Computed values

We ran GGA-PBEsol on Zr$_{4}$PtIn$_{2}$Ga (I4/mmm, no. 139) and found that its incompressibility is 116 GPa.